Computed values

Compound	Symmetry	System	Theory	Result
LuScZrO5	Cmc21	-	r2SCAN meta-GGA	lattice constant a 4.019 Å; unit-cell edge length b 10.69 Å; unit-cell edge length c 10.58 Å
La₆AgGa	I4/mmm	-	r2SCAN meta-GGA	density of states within about 0.2 eV of the Fermi energy 1.176 states/eV per atom
Sn₂TiO₄	P4₂/mbc	lutetium on the titanium site, 1/4 substitution	r2SCAN meta-GGA	substitutional energy 0.31 eV
Hf₄TaN₄ (001)	I4/m	t_film = 4.5 Å	PET-OMat-S (machine-learned potential)	surface formation energy 1.38 J/m²
Ga₆TeSe₂S₃	P3m1	-	PET-OMat-S+D3(BJ) (machine-learned potential)	elastic stiffness coefficient c44 9.26 GPa; Voigt-Reuss-Hill Poisson ratio ν_VRH 0.249
K₂Li₂HfSe₄ (010)	C2/m	t_film = 4.0 Å	DFT (PBEsol)	ionization potential (IP) 4.79 eV
BiGaO3	Pnma	(100) surface, 8.4 Å film	DFT (PBEsol)	surface formation energy 0.80 J/m²
ScGe₂ (001)	Cmcm	t_film = 3.8 Å	MACE-MPA-0 (machine-learned potential)	surface formation energy 0.99 J/m²